We ran r2SCAN+rVV10 on HF adsorbed on fluorinated β-Ga2O3(010), with 2.9 terminal F and 8.7 bridging F per nm² (coverage 0.73 per nm², intact) (remark: the surface is metastable, as it has a lower form) and found that its total Bader charge summed over the adsorbate atoms, net of nuclear charge is 0.01 e and its VL shift upon adsorption is -0.14 eV.

When SiH2Cl adsorbed on Si-terminated ZrSi2(021) (axes c < a < b) is calculated with rev-vdW-DF2, the q_Bader(ads) is -0.28 e, the ΔWF on adsorption, 0.92 nm² per adsorbate is -0.04 eV and the maximum harmonic vibrational wavenumber of the adsorbate is 2167 cm⁻¹.

When atomic Cl adsorbed on amorphous HfO2 with 6.7 F per nm² (adsorbate loading of 0.84 per nm²) is calculated with r2SCAN+rVV10 (remark: one small patch, and a learned potential made the glass; the surface is metastable, as it has a lower form), the total Bader charge summed over the adsorbate atoms, net of nuclear charge is -0.70 e, the VL shift upon adsorption is 0.76 eV and the adsorbate magnetic moment, Hirshfeld spin analysis, magnitude is 0.00 Bohr magnetons.

When nickel–CH₃N(CH₂)CH₂CH₂N(CH₃)CH₃ fragment on the Ni/Si-terminated NiSi(111) surface is calculated with rev-vdW-DF2, the q_Bader(ads) is -0.64 e, the ΔWF on adsorption, 1.16 nm² per adsorbate is -1.47 eV and the maximum harmonic vibrational wavenumber of the adsorbate is 3045 cm⁻¹.

When Ru(0001) with adsorbed NF₃ and no other surface species or termination layer (non-dissociative adsorption, θ = 0.99 nm⁻²) is calculated with r2SCAN+rVV10 (remark: at best metastable, as a reacted form is lower in r2SCAN+rVV10), the total Bader charge summed over the adsorbate atoms, net of nuclear charge is -0.22 e and the adsorbate-induced work-function shift, Δφ is -0.12 eV.

We ran r2SCAN+rVV10 on EtSH adsorbed on amorphous Al2O3 with 7.2 F per nm² (non-dissociative adsorption, θ = 0.90 nm⁻²) (remark: one small patch, and a learned potential made the glass; the surface is metastable, as it has a lower form; a bond of the surface opens) and found that its total Bader charge summed over the adsorbate atoms, net of nuclear charge is 0.07 e and its VL shift upon adsorption is -0.83 eV.

When Hf(NH2)I2 adsorbed on Hf/N-terminated HfN(100) is calculated with rev-vdW-DF2, the q_Bader(ads) is -0.54 e, the ΔWF on adsorption, 1.03 nm² per adsorbate is 0.62 eV and the maximum harmonic vibrational wavenumber of the adsorbate is 3408 cm⁻¹.

When CO2 adsorbed on Si(100)-(2×1), with one OH and one H on each dimer, and every OH on the same side of the row (coverage 0.85 per nm², intact) is calculated with r2SCAN+rVV10 (remark: at best metastable, as a reacted form is lower in r2SCAN+rVV10), the total Bader charge summed over the adsorbate atoms, net of nuclear charge is -0.02 e and the VL shift upon adsorption is 0.11 eV.

We ran r2SCAN+rVV10 on O₃ on a suspended single layer of WSe₂ (non-dissociative adsorption, θ = 0.66 nm⁻²) (remark: the gap nearly closes, so it's sensitive to the cell and method) and found that its total Bader charge summed over the adsorbate atoms, net of nuclear charge is -0.20 e and its VL shift upon adsorption is 0.18 eV.

When octafluorocyclobutane adsorbed on bare TiN(100) (non-dissociative adsorption, θ = 0.86 nm⁻²) is calculated with r2SCAN+rVV10 (remark: at best metastable, as a reacted form is lower in r2SCAN+rVV10), the total Bader charge summed over the adsorbate atoms, net of nuclear charge is -0.09 e and the adsorbate-induced work-function shift, Δφ is -0.17 eV.

When hydroxylated monoclinic ZrO₂(-111) (4.5 bridging OH per nm²) with adsorbed NH₂ (non-dissociative adsorption, θ = 0.75 nm⁻²) is calculated with r2SCAN+rVV10, the total Bader charge summed over the adsorbate atoms, net of nuclear charge is -0.07 e, the VL shift upon adsorption is -0.23 eV and the adsorbate magnetic moment, Hirshfeld spin analysis, magnitude is 0.80 Bohr magnetons.

We ran r2SCAN+rVV10 on AlMe3 adsorbed on bare Ge(111), with adatoms and rest atoms (2×2) (non-dissociative adsorption, θ = 0.60 nm⁻²) (remark: at best metastable, as a reacted form is lower in r2SCAN+rVV10) and found that its total Bader charge summed over the adsorbate atoms, net of nuclear charge is -0.03 e and its VL shift upon adsorption is 0.32 eV.

When Ti(CH3)I3 adsorbed on Al-terminated γ-TiAl(110) is calculated with rev-vdW-DF2, the q_Bader(ads) is -1.48 e, the ΔWF on adsorption, 1.37 nm² per adsorbate is 0.21 eV and the maximum harmonic vibrational wavenumber of the adsorbate is 3004 cm⁻¹.

When NH2N adsorbed on Mo/N-terminated β-Mo2N(001) is calculated with rev-vdW-DF2, the q_Bader(ads) is -0.82 e, the ΔWF on adsorption, 1.08 nm² per adsorbate is -0.55 eV and the maximum harmonic vibrational wavenumber of the adsorbate is 3420 cm⁻¹.

When Ir(CH2CHCH2)2(CH2CHCH) adsorbed on Al/Ir-terminated IrAl(110) is calculated with rev-vdW-DF2, the q_Bader(ads) is -1.19 e, the ΔWF on adsorption, 1.79 nm² per adsorbate is -0.78 eV and the maximum harmonic vibrational wavenumber of the adsorbate is 3084 cm⁻¹.

We ran rev-vdW-DF2 on CH₃CH(CH₂)OH_ads on molybdenum (110) and found that its q_Bader(ads) is -0.52 e, its ΔWF on adsorption, 1.12 nm² per adsorbate is -0.95 eV and its maximum harmonic vibrational wavenumber of the adsorbate is 3469 cm⁻¹.

We ran rev-vdW-DF2 on adsorbed HCl on tetragonal MoSi₂(112) (Si termination, 8.1 Cl/nm² preadsorbed) (1.24 nm² of surface per periodic cell) (remark: the surface itself rearranges; the layer rearranges into a lower form than its reference; may include a further rebuilding of the surface) and found that its q_Bader(ads) is -0.01 e, its ΔWF on adsorption is 0.17 eV and its maximum harmonic vibrational wavenumber of the adsorbate is 2757 cm⁻¹.

When ZrCp(NMe2)3 adsorbed on a free monolayer of MoS2 (coverage 0.72 per nm², intact) is calculated with r2SCAN+rVV10, the total Bader charge summed over the adsorbate atoms, net of nuclear charge is 0.04 e and the VL shift upon adsorption is -0.23 eV.

When imidazole adsorbed on bare Cu(111) (non-dissociative adsorption, θ = 1.14 nm⁻²) is calculated with r2SCAN+rVV10, the total Bader charge summed over the adsorbate atoms, net of nuclear charge is 0.07 e and the adsorbate-induced work-function shift, Δφ is -2.14 eV.

We ran rev-vdW-DF2 on SiH₄ on the (111) surface of iridium precovered with 7.8 fluorine atoms per nm² (1.03 nm² of surface per periodic cell) (remark: an adsorbed state may be short-lived; only a state on top of the layer, and a chemisorbed one may have been missed; it may split as it lands) and found that its q_Bader(ads) is 0.03 e, its ΔWF on adsorption is 0.04 eV and its maximum harmonic vibrational wavenumber of the adsorbate is 2183 cm⁻¹.

We ran rev-vdW-DF2 on SiH2I adsorbed on Si-terminated tetragonal WSi2(112) (remark: some starts fell apart, so it may be short-lived) and found that its q_Bader(ads) is -0.08 e, its ΔWF on adsorption, 1.24 nm² per adsorbate is 0.11 eV and its maximum harmonic vibrational wavenumber of the adsorbate is 2145 cm⁻¹.

When Cp adsorbed on Al/Ni-terminated NiAl(110) precovered with 3.7 I per nm² (1.64 nm² of surface per periodic cell) is calculated with rev-vdW-DF2, the q_Bader(ads) is -0.90 e, the ΔWF on adsorption is -0.20 eV and the maximum harmonic vibrational wavenumber of the adsorbate is 3094 cm⁻¹.

We ran rev-vdW-DF2 on Ta(NH₃)I₃ on N-terminated ε-TaN(10-11) (remark: some starts fell apart, so it may be short-lived) and found that its q_Bader(ads) is -0.18 e, its ΔWF on adsorption, 1.12 nm² per adsorbate is -0.66 eV and its maximum harmonic vibrational wavenumber of the adsorbate is 3404 cm⁻¹.

We ran rev-vdW-DF2 on CH₃N(CH₂)CH₂_ads on nickel (111) and found that its q_Bader(ads) is -0.27 e, its ΔWF on adsorption, 0.85 nm² per adsorbate is -1.24 eV and its maximum harmonic vibrational wavenumber of the adsorbate is 3031 cm⁻¹.